## C20H34N4O8Pd [P-1, no. 2]
r²SCAN+rVV10 results
electrons per atom (filled shells, N 2p): 2.5
band centre from the valence band top (filled shells, N 2p): -6.56 eV
electrons per atom (filled shells, H 1s): 0.7
band centre from the valence band top (filled shells, H 1s): -4.89 eV
electrons per atom (filled shells, Pd 4d): 8.6
band centre from the valence band top (filled shells, Pd 4d): -1.38 eV